Calculated properties

DFT-HSE06 run on monoclinic ZrO2 [P21/c], C on O's site finished: metastable transition level above valence band (+3/+2) = 3.04 eV, metastable transition level below conduction band (+3/+2) = 2.17 eV, metastable transition level above valence band (+2/+1) = 2.88 eV, metastable transition level below conduction band (+2/+1) = 2.32 eV, metastable transition level above valence band (+1/0) = 3.00 eV, metastable transition level below conduction band (+1/0) = 2.20 eV